DFT results

Calculations on tetragonal MnIr in P4/mmm (+1% biaxial strain in the (001) plane) with PBEsol+SOC yield a density of states within about 0.4 eV of the Fermi level of 0.991 states/eV per atom, a largest spin moment on one atom of 2.147 μB and a largest orbital moment on one atom, in size of 0.067 μB. Calculations on trigonal MoNbSe4 in P-3m1 (+1.5% uniaxial strain along [11-20]) with LDA yield a density of states within about 0.4 eV of the Fermi level of 0.404 states/eV per atom. With rVV10, we obtain for C6H12AgN2O8 in P-1 (+1.2% biaxial strain in the (001) plane) a density of states within about 0.4 eV of the Fermi level of 0.097 states/eV per atom, an energy relative to the unstrained cell of 0.244 meV/atom and a mean in-plane stress, positive in tension of 0.368 GPa. With r2SCAN, we obtain for monoclinic WCrN2 in Cm (-2.25% biaxial strain in the (001) plane) a density of states within about 0.4 eV of the Fermi level of 0.353 states/eV per atom and a largest spin moment on one atom of 2.798 μB.